First-principles data

crystal & space group & functional & result \\
\hline
monoclinic Ba$_5$Zr$_2$P$_3$ & P2/m, no. 10 & r2SCAN & density 3.84 g/cm³; decomposition energy (negative if stable) 90 meV/atom; cohesive energy per atom 4.06 eV/atom; density of states at the Fermi level 0.43 per eV per atom \\
Si5C2F12 & P-43m & rev-vdW-DF2 & density 2.19 g/cm³; decomposition energy (negative if stable) 40 meV/atom \\
tetragonal VRu$_3$Ge$_2$ & P4/nmm, no. 129 & r2SCAN & density 10.25 g/cm³; decomposition energy (negative if stable) 39 meV/atom; cohesive energy per atom 5.55 eV/atom; density of states at the Fermi level 0.24 per eV per atom \\
Cs2MgGe4 & Pccn & r2SCAN & density 3.50 g/cm³; decomposition energy (negative if stable) 77 meV/atom; cohesive energy per atom 2.86 eV/atom \\
Na2CuO2 & Immm & r2SCAN+U & density 3.62 g/cm³ \\
rhombohedral AgGa$_4$P$_3$Se$_2$ & R3m, no. 160 & r2SCAN+rVV10 & density 4.83 g/cm³; decomposition energy (negative if stable) 104 meV/atom; cohesive energy per atom 3.54 eV/atom; density of states at the Fermi level 0.21 per eV per atom \\
MgSnBi2 & P2/m & r2SCAN+rVV10 & density 6.55 g/cm³; decomposition energy (negative if stable) 150 meV/atom; cohesive energy per atom 2.57 eV/atom; density of states at the Fermi level 0.12 per eV per atom \\
tetragonal RuSi$_2$O$_7$ & I4/m, no. 87 & r2SCAN+rVV10 & density 3.29 g/cm³; decomposition energy (negative if stable) 206 meV/atom; cohesive energy per atom 5.63 eV/atom \\